Calculated properties

Sn–O bond cleavage in Sn(OH)$_3$-OSn(OH)$_3$ (a cluster model of SnO$_2$) by OH⁻ in aqueous solution, 4 extra explicit H2O, [etchant] = 1 M, hydrolysis pathway by PBE0-D3(BJ)/SMD//B3LYP-D4 (remark: this method missed its lab check; includes the metal's uptake of water; the metal may hold too few waters; forms with a further bridge, which can be much lower, were left out) => ΔG(separated reactants → reactant complex) at 25 °C -133.6 kJ/mol, G(TS) − ΣG(isolated reactants) for Sn–O bond cleavage at 25 °C -92.1 kJ/mol, Gibbs free energy change from the separated reactants to the product complex at 25 °C -113.9 kJ/mol
the aqueous cleavage of the Zn-O bond of Zn(OH)(H2O)2-OSn(OH)3 (a cluster model of an oxide of In, Ga, Zn or Sn, such as IGZO or ITO) by HF, 3 further explicit waters, etchant at 1 mol/L, a path on which the metal first binds the new group by r2SCAN-D4/SMD//B3LYP-D4 (remark: this method missed its lab check; includes the metal's uptake of water; the metal may hold too few waters; forms with a further bridge, which can be much lower, were left out) => ΔG(separated reactants → reactant complex) at 25 °C -119.2 kJ/mol, first transition-state free energy referenced to the reactants at infinite separation (zinc–fluorine bond formation, 25 °C) -106.0 kJ/mol, relative free energy of TS2 at 25 °C (Zn-O cleavage, separated reactants taken as zero) -82.1 kJ/mol, Gibbs free energy change from the separated reactants to the product complex at 25 °C -101.1 kJ/mol
the aqueous cleavage of the Ta-O bond of TaO(OH)2-OTaO(OH)2 (a cluster model of Ta2O5) by F⁻, 4 further explicit waters, etchant at 1 mol/L, a path on which the metal first binds the new group by PBE0-D3(BJ)/SMD//B3LYP-D4 (remark: this method missed its lab check; includes the metal's uptake of water; the metal may hold too few waters; forms with a further bridge, which can be much lower, were left out) => ΔG(separated reactants → reactant complex) at 25 °C -68.6 kJ/mol, first transition-state free energy referenced to the reactants at infinite separation (tantalum–fluorine bond formation, 25 °C) -47.8 kJ/mol, free-energy difference at 25 °C (first intermediate, with the bond intact and a non-water entering group attached to the metal, minus separated reactants) -102.0 kJ/mol, free energy of the second transition state (2 hydrogen transfers) with respect to the isolated reactants at 25 °C -49.5 kJ/mol, second-intermediate free energy referenced to the free reactants (bond not yet broken, entering group other than water bonded to the metal, 25 °C) -84.0 kJ/mol, ΔG(separated reactants → Ta-O cleavage TS3) at 25 °C -48.5 kJ/mol
H$_3$O⁺-assisted hydrolysis of InF$_2$(H$_2$O)–OIn(OH)$_2$(H$_2$O) (a cluster mimicking In$_2$O$_3$) at the In–O bond in water, 3 extra explicit H2O, [etchant] = 1 M, hydrolysis pathway by ωB97M-V/SMD//B3LYP-D4 (remark: this method missed its lab check; includes the metal's uptake of water; the metal may hold too few waters; forms with a further bridge, which can be much lower, were left out) => ΔG(separated reactants → reactant complex) at 25 °C -107.3 kJ/mol, G(TS) − ΣG(isolated reactants) for In–O bond cleavage at 25 °C -58.0 kJ/mol, Gibbs free energy change from the separated reactants to the product complex at 25 °C -77.4 kJ/mol
Sn–O bond cleavage in Sn(CH$_3$)(OH)$_2$-OSn(OH)$_2$CH$_3$ (tin-oxo photoresist cluster model) by HCl in aqueous solution, 3 more waters included explicitly, 1 mol dm⁻³ etchant with its components already associated, metal first takes up the new ligand by LC-ωPBE-D3(BJ)/SMD//B3LYP-D4 (remark: this method missed its lab check; includes the metal's uptake of water; the metal may hold too few waters; forms with a further bridge, which can be much lower, were left out) => ΔG(separated reactants → reactant complex) at 25 °C -45.3 kJ/mol, first transition-state free energy referenced to the reactants at infinite separation (tin–chlorine bond formation, 25 °C) -28.9 kJ/mol
hydrolysis of the Si–O bond in the SiO$_2$ cluster model Si(OH)$_2$F-OSi(OH)$_3$ by H2O in aqueous solution, 2 additional explicit water molecules, pure water, associative mechanism by LC-ωPBE-D3(BJ)/SMD//B3LYP-D4 (remark: this method missed its lab check) => ΔG(separated reactants → reactant complex) at 25 °C 6.5 kJ/mol, first transition-state free energy referenced to the reactants at infinite separation (silicon–oxygen bond formation, 25 °C) 34.5 kJ/mol, relative free energy ΔG of the adduct IM1 at 25 °C (separated reactants taken as zero) 31.6 kJ/mol, ΔG(separated reactants → adduct Int2) at 25 °C 58.7 kJ/mol, Gibbs energy of the third reaction intermediate (adduct) minus the summed Gibbs energies of the individual reactants at 25 °C 50.0 kJ/mol, G(TS4) − G(separated reactants) for Si-O cleavage at 25 °C 53.5 kJ/mol
aqueous-phase oxidation of Si(OH)$_2$F-CH$_3$ at its Si-C bond by H$_2$O$_2$ with F⁻ anion (cluster model of a low-k organosilicate), stepwise oxidation by 1 molar preassociated etchant with 3 added explicit waters by LC-ωPBE-D3(BJ)/SMD//B3LYP-D4 (remark: this method missed its lab check) => ΔG(separated reactants → reactant complex) at 25 °C 6.3 kJ/mol, Gibbs activation energy ΔG‡ of TS1 measured from the separate reactants (2 H transfers with formation of the Si-O bond, 25 °C) 60.0 kJ/mol, G$_{rel}$ of the intermediate (adduct, 25 °C, separated reactants as reference) 58.5 kJ/mol, ΔG‡_TS2 vs. infinitely separated reactants, C-O formation, Si-C and O-O scission, H transfer, 25 °C 169.1 kJ/mol, Gibbs free energy change from the separated reactants to the product complex at 25 °C -321.7 kJ/mol
oxidation of the Si-Si bond in the Si(OH)$_3$-Si(OH)$_3$ cluster (a model for silicon) by H$_2$O$_2$ in aqueous medium, microsolvated by 3 additional H2O, c(etchant) = 1 mol/L, oxidation in multiple steps by LC-ωPBE-D3(BJ)/SMD//B3LYP-D4 (remark: this method missed its lab check) => ΔG(separated reactants → reactant complex) at 25 °C 16.6 kJ/mol, G$_{rel}$ of the intermediate (adduct, 25 °C, separated reactants as reference) 78.9 kJ/mol, Gibbs energy at 25 °C of the 2nd TS (forming bond Si–O, breaking bonds Si–Si and O–O, 2 hydrogen transfers) minus that of the separated reactants 108.6 kJ/mol, Gibbs free energy change from the separated reactants to the product complex at 25 °C -573.0 kJ/mol
Ge–Si bond cleavage in GeH$_2$(SiH$_3$)-SiH$_3$ (a cluster model of SiGe) by F⁻ in aqueous solution, 6 extra explicit H2O, [etchant] = 1 M, direct route, no adduct by LC-ωPBE-D3(BJ)/SMD//B3LYP-D4 (remark: this method missed its lab check) => ΔG(separated reactants → reactant complex) at 25 °C 16.1 kJ/mol, relative Gibbs free energy of INT1 vs. separated reactants (bond cleaved, new group bound to the central atom, 25 °C) 177.1 kJ/mol, Gibbs free energy change at 25 °C from the separated reactants to the second intermediate, with the bond broken and a new group bonded to the central atom 171.6 kJ/mol, Gibbs free energy of TS3 (H transfer) relative to the separated reactants at 25 °C 171.2 kJ/mol, Gibbs free energy change from the separated reactants to the product complex at 25 °C 48.7 kJ/mol
the aqueous oxidation of the Si-H bond of Si(OSiH3)2(SiH3)-H (a cluster model of silicon's native oxide) by H2O2 with HF, 3 further explicit waters, etchant at 1 mol/L, its parts already together, multistep oxidation by LC-ωPBE-D3(BJ)/SMD//B3LYP-D4 (remark: this method missed its lab check) => ΔG(separated reactants → reactant complex) at 25 °C 32.2 kJ/mol, G$_{rel}$ of the intermediate (adduct, 25 °C, separated reactants as reference) 68.6 kJ/mol, G$_{rel}$ of TS2 (H–O formation + Si–H scission + O–O scission + H transfer, 25 °C, zero at isolated reactants) 144.9 kJ/mol, Gibbs free energy change from the separated reactants to the product complex at 25 °C -438.1 kJ/mol
the aqueous cleavage of the Ge-Ge bond of GeH(GeH3)2-GeH3 (a cluster model of germanium) by water (helped by H3PO4), 3 further explicit waters, etchant at 1 mol/L, direct path with no adduct by PBE0-D3(BJ)/SMD//B3LYP-D4 (remark: this method missed its lab check) => ΔG(separated reactants → reactant complex) at 25 °C 20.0 kJ/mol, ΔG(INT) relative to isolated reactants (bond cleaved, new group on central atom, T = 25 °C) 161.8 kJ/mol, Gibbs free energy change from the separated reactants to the product complex at 25 °C 55.3 kJ/mol
hydrolysis of the In–P bond in the InP cluster model In(OH)$_2$(H$_2$O)-PH$_2$ by H2O in aqueous solution, model with 4 extra explicit waters, bond hydrolysis in pure water by LC-ωPBE-D3(BJ)/SMD//B3LYP-D4 (remark: this method missed its lab check; includes the metal's uptake of water; the metal may hold too few waters) => ΔG(separated reactants → reactant complex) at 25 °C -6.8 kJ/mol
Ti–O bond cleavage in Ti(OH)$_3$-OTi(OH)$_3$ (a cluster model of TiO$_2$) by HF$_2$⁻ in aqueous solution, 4 added explicit waters, c(etchant) = 1 mol/L, via initial addition of the new group to the metal by ωB97M-V/C-PCM//B3LYP-D4 (remark: this method missed its lab check; includes the metal's uptake of water; the metal may hold too few waters; forms with a further bridge, which can be much lower, were left out) => ΔG(separated reactants → reactant complex) at 25 °C -4.5 kJ/mol, first transition-state free energy referenced to the reactants at infinite separation (titanium–fluorine bond formation, 25 °C) -17.0 kJ/mol, free-energy difference at 25 °C (first intermediate, with the bond intact and a non-water entering group attached to the metal, minus separated reactants) -47.2 kJ/mol, Gibbs free energy change ΔG on going from the separated reactants to the second TS (Ti–F bond formation) at 25 °C -20.8 kJ/mol, second-intermediate free energy referenced to the free reactants (bond not yet broken, entering group other than water bonded to the metal, 25 °C) -65.9 kJ/mol, ΔG(separated reactants → Ti-O cleavage TS3) at 25 °C -24.5 kJ/mol
Si–Si bond oxidation by H$_2$O$_2$ in the presence of HF in water (SiH(OH)$_2$-SiH$_3$ cluster model of Si), stepwise oxidation by 1 molar preassociated etchant with 3 added explicit waters by DLPNO-CCSD(T)/CBS//B3LYP-D4 plus ωB97M-V/SMD solvation (remark: this method missed its lab check) => ΔG(separated reactants → reactant complex) at 25 °C 17.5 kJ/mol, G$_{rel}$ of the intermediate (adduct, 25 °C, separated reactants as reference) 72.1 kJ/mol, Gibbs energy at 25 °C of the 2nd TS (forming bond Si–O, breaking bonds Si–Si and O–O, 2 hydrogen transfers) minus that of the separated reactants 88.8 kJ/mol, Gibbs free energy change from the separated reactants to the product complex at 25 °C -545.3 kJ/mol
aqueous cleavage of the Si-O bond of Si(OH)-O at a corner of the cube Si8O12, whose other corners bear H (a cluster model of SiO2) by acid hydrolysis with H3O⁺, associative attack at 1 molar etchant, with 3 more water molecules included explicitly by PBE0-D3(BJ)/SMD//B3LYP-D4 (remark: this method missed its lab check; probably too high, as the hydronium must stay beside the bond) => ΔG(separated reactants → reactant complex) at 25 °C 32.3 kJ/mol, Gibbs energy of activation for TS1 measured from the separated reactants (Si-O formation and H transfer, 25 °C) 81.8 kJ/mol, relative free energy ΔG of the adduct IM1 at 25 °C (separated reactants taken as zero) 82.0 kJ/mol, ΔG(separated reactants → adduct Int2) at 25 °C 99.0 kJ/mol, ΔG(separated reactants → Si-O cleavage TS3) at 25 °C 100.8 kJ/mol, Gibbs free energy change from the separated reactants to the product complex at 25 °C 44.5 kJ/mol
the aqueous cleavage of the Sc-N bond of ScF2(H2O)-NHSc(OH)2(H2O) (a cluster model of ScN) by water, 3 further explicit waters, in pure water, hydrolysis by PBE0-D3(BJ)/SMD//B3LYP-D4 (remark: this method missed its lab check; includes the metal's uptake of water; the metal may hold too few waters; forms with a further bridge, which can be much lower, were left out) => ΔG(separated reactants → reactant complex) at 25 °C -64.5 kJ/mol, Gibbs free energy of the TS relative to separated reactants, Sc-N cleavage with H transfer, at 25 °C -17.7 kJ/mol, Gibbs free energy change from the separated reactants to the product complex at 25 °C -128.4 kJ/mol
the aqueous cleavage of the Si-O bond of Si(OH)3-OSi(NH2)3 (a cluster model of silicon oxynitride) by water, 3 further explicit waters, in pure water, associative path by ωB97M-V/SMD//B3LYP-D4 (remark: this method missed its lab check) => ΔG(separated reactants → reactant complex) at 25 °C 1.8 kJ/mol, relative free energy ΔG of the adduct IM1 at 25 °C (separated reactants taken as zero) 56.7 kJ/mol, free energy of the second transition state (2 hydrogen transfers) with respect to the isolated reactants at 25 °C 77.2 kJ/mol, ΔG(separated reactants → adduct Int2) at 25 °C 33.4 kJ/mol, ΔG(separated reactants → Si-O cleavage TS3) at 25 °C 53.0 kJ/mol, Gibbs free energy change from the separated reactants to the product complex at 25 °C 15.9 kJ/mol
the aqueous cleavage of the Si-O bond of Si(OSiH3)3-OSiH3 (a cluster model of SiO2) by HO2⁻ (keeping its O-O bond), 3 further explicit waters, etchant at 1 mol/L, associative path by ωB97M-V/C-PCM//B3LYP-D4 (remark: this method missed its lab check) => ΔG(separated reactants → reactant complex) at 25 °C 33.0 kJ/mol, first transition-state free energy referenced to the reactants at infinite separation (silicon–oxygen bond formation, 25 °C) 36.3 kJ/mol, G$_{rel}$ of the intermediate (adduct, 25 °C, separated reactants as reference) -0.4 kJ/mol, free energy of the second transition state (Si–O bond breaking and hydrogen transfer) with respect to the isolated reactants at 25 °C 51.9 kJ/mol, Gibbs free energy change from the separated reactants to the product complex at 25 °C 19.2 kJ/mol
In-P bond breaking by HF(aq) in InP modeled as an In(OH)$_2$(H$_2$O)-PH$_2$ cluster, 1 further explicit water, 1 mol/L etchant, metal-first pathway (the new group binds the metal first) by DLPNO-CCSD(T)/CBS//B3LYP-D4 plus ωB97M-V/SMD solvation (remark: this method missed its lab check; includes the metal's uptake of water; the metal may hold too few waters) => ΔG(separated reactants → reactant complex) at 25 °C -3.8 kJ/mol, G$_{rel}$ of the first TS (H transfer) at 25 °C, referenced to the free reactants 74.0 kJ/mol, Gibbs energy of the first intermediate relative to the separated reactants, with the bond whole and no new group other than water on the metal, 25 °C 36.0 kJ/mol, Gibbs free energy change ΔG on going from the separated reactants to the second TS (In–F bond formation) at 25 °C 64.1 kJ/mol, second-intermediate free energy referenced to the free reactants (bond not yet broken, entering group other than water bonded to the metal, 25 °C) 11.7 kJ/mol, ΔG(separated reactants → In-P cleavage TS3) at 25 °C 11.7 kJ/mol
reaction of the SiO$_2$ model cluster Si(OSiH$_3$)$_2$(OH)-OH with HF$_2$⁻ and NH$_4$⁺ in water that breaks the Si–O bond, 3 additional explicit water molecules, 1 M preassociated etchant, associative pathway by r2SCAN-D4/SMD//B3LYP-D4 (remark: this method missed its lab check) => ΔG(separated reactants → reactant complex) at 25 °C 4.4 kJ/mol, first transition-state free energy referenced to the reactants at infinite separation (silicon–fluorine bond formation, 25 °C) 43.1 kJ/mol, relative free energy ΔG of the adduct IM1 at 25 °C (separated reactants taken as zero) 28.9 kJ/mol, relative free energy of the second transition structure (H transfer) at 25 °C, with the sum of the isolated reactants set to zero 46.9 kJ/mol, ΔG(separated reactants → adduct Int2) at 25 °C 22.8 kJ/mol, Gibbs energy of the third reaction intermediate (adduct) minus the summed Gibbs energies of the individual reactants at 25 °C 25.3 kJ/mol
Sn-O bond breaking by H$_3$PO$_4$(aq) in SnO modeled as a Sn(OH)-OSnOH cluster, 3 added explicit waters, c(etchant) = 1 mol/L, via initial addition of the new group to the metal by LC-ωPBE-D3(BJ)/SMD//B3LYP-D4 (remark: this method missed its lab check; includes the metal's uptake of water; the metal may hold too few waters; forms with a further bridge, which can be much lower, were left out) => ΔG(separated reactants → reactant complex) at 25 °C -105.3 kJ/mol, first transition-state free energy referenced to the reactants at infinite separation (tin–oxygen bond formation, 25 °C) -94.0 kJ/mol, ΔG(separated reactants → intermediate) at 25 °C, with the bond still intact and a new ligand other than water on the metal -127.1 kJ/mol, Gibbs free energy change from the separated reactants to the product complex at 25 °C -104.0 kJ/mol
Si–Ge bond cleavage in Si(OH)$_3$-Ge(GeH$_3$)$_3$ (a cluster model of SiGe) by F⁻ in aqueous solution, associative attack at 1 molar etchant, with 3 more water molecules included explicitly by ωB97M-V/C-PCM//B3LYP-D4 (remark: this method missed its lab check) => ΔG(separated reactants → reactant complex) at 25 °C 10.3 kJ/mol, first transition-state free energy referenced to the reactants at infinite separation (silicon–fluorine bond formation, 25 °C) 40.3 kJ/mol, relative free energy ΔG of the adduct IM1 at 25 °C (separated reactants taken as zero) 14.0 kJ/mol, relative free energy of TS2 at 25 °C (Si-Ge cleavage, separated reactants taken as zero) 9.3 kJ/mol, Gibbs free energy change at 25 °C from the separated reactants to the second intermediate, with the bond broken and a new group bonded to the central atom -40.4 kJ/mol, Gibbs free energy of TS3 (H transfer) relative to the separated reactants at 25 °C -2.3 kJ/mol
the aqueous cleavage of the Ge-Ge bond of Ge(GeH3)2(OH)-GeH3 (a cluster model of germanium) by water (helped by H3PO4), 3 further explicit waters, etchant at 1 mol/L, direct path with no adduct by ωB97M-V/SMD//B3LYP-D4 (remark: this method missed its lab check) => ΔG(separated reactants → reactant complex) at 25 °C 22.8 kJ/mol, relative Gibbs energy of transition state 1 with respect to the separated reactants, Ge-O bond forming, Ge-Ge bond breaking and 2 H transfers, at 25 °C 144.3 kJ/mol, ΔG(INT) relative to isolated reactants (bond cleaved, new group on central atom, T = 25 °C) 143.6 kJ/mol, Gibbs free energy change from the separated reactants to the product complex at 25 °C 15.1 kJ/mol
aqueous cleavage of the Si-O bond of Si(OH)$_3$-OC(O)CH$_3$ (a cluster model of deposited SiO$_2$) by OH⁻, associative attack at 1 molar etchant, with 3 more water molecules included explicitly by ωB97M-V/C-PCM//B3LYP-D4 (remark: this method missed its lab check) => ΔG(separated reactants → reactant complex) at 25 °C -27.2 kJ/mol, Gibbs activation energy ΔG‡ of TS1 measured from the separate reactants (2 H transfers with formation of the Si-O bond, 25 °C) 24.1 kJ/mol, G$_{rel}$ of the intermediate (adduct, 25 °C, separated reactants as reference) -34.7 kJ/mol, relative free energy of TS2 at 25 °C (Si-O cleavage, separated reactants taken as zero) -29.1 kJ/mol, Gibbs free energy change from the separated reactants to the product complex at 25 °C -73.4 kJ/mol